MgCdHgSe3 [P3m1] by LDA => formation enthalpy -0.67 eV/atom
spinel Y2CdSe4 [Fd-3m] by GGA-PBE (remark: doubtful: it includes the strain energy of another functional's geometry) => formation enthalpy -1.54 eV/atom
lithium perrhenate [Fd-3m] by GGA-PBE => formation enthalpy -1.85 eV/atom; vs expt.: LiReO4 (phase not stated): formation enthalpy = -1060.4 kJ/mol (298.15 K)
PdIrSi [Amm2] by GGA-PBE (remark: doubtful: it includes the strain energy of another functional's geometry) => formation enthalpy -0.48 eV/atom
MoReTe4 [P-6m2] by r²SCAN (remark: doubtful: it includes the strain energy of another functional's geometry) => formation enthalpy -0.05 eV/atom
Cs2AgTaS4 [Fddd] by PET-MAD-S 1.6 (machine-learned potential) => formation enthalpy -1.30 eV/atom
Zr2CuAuIn [Cmmm] by AM05 (remark: doubtful: it includes the strain energy of another functional's geometry) => formation enthalpy -0.41 eV/atom
HfRuPdSi2 [I-4m2] by PET-OMat-S (machine-learned potential) => formation enthalpy -0.70 eV/atom
CoAuAl3 [P3m1] by MACE-MPA-0 (machine-learned potential) => formation enthalpy -0.45 eV/atom
GeSb2STe3 [Imm2] by LDA (remark: doubtful: it includes the strain energy of another functional's geometry) => formation enthalpy 0.01 eV/atom
NbSiCSn [P3m1] by GGA-PBE (remark: doubtful: it includes the strain energy of another functional's geometry) => formation enthalpy 0.59 eV/atom
GaBAsSb [R3m] by PET-OMat-S (machine-learned potential) (remark: doubtful: it includes the strain energy of another functional's geometry) => formation enthalpy 0.23 eV/atom
RuIrCo2 [C2/m] by LDA (remark: doubtful: it includes the strain energy of another functional's geometry) => formation enthalpy 0.16 eV/atom
In3NP2 [P3m1] by GGA-PBE (remark: doubtful: it includes the strain energy of another functional's geometry) => formation enthalpy 0.02 eV/atom
HfZr2TiN4 [Cmme] by optB88-vdW (remark: doubtful: it includes the strain energy of another functional's geometry) => formation enthalpy -1.94 eV/atom
ruthenium oxide [I4_1/amd] by GGA-PBE (remark: doubtful: it includes the strain energy of another functional's geometry) => formation enthalpy -0.84 eV/atom; vs expt.: RuO2 (P42/mnm): formation enthalpy = -305 kJ/mol
MgZnO2 [P3m1] by r²SCAN => formation enthalpy -2.25 eV/atom
Sc6GaN7 [R-3m] by GGA-PBEsol => formation enthalpy -1.82 eV/atom
TiAg3 [Pm-3m] by MACE-MPA-0 (machine-learned potential) => formation enthalpy 0.21 eV/atom
Mo2SeTe3 [P3m1] by r2SCAN+D3(BJ) => formation enthalpy -0.39 eV/atom
SnGeSi4N8 [Pm] by revPBE (remark: doubtful: it includes the strain energy of another functional's geometry) => formation enthalpy -0.39 eV/atom
NaTiO2 [R3m] by LDA (remark: doubtful: it includes the strain energy of another functional's geometry) => formation enthalpy -2.80 eV/atom
Hf2Sn2PtS10 [P3m1] by rev-vdW-DF2 => formation enthalpy -0.99 eV/atom
Sr6CN2S [P4/mmm] by GGA-PBEsol => formation enthalpy -0.37 eV/atom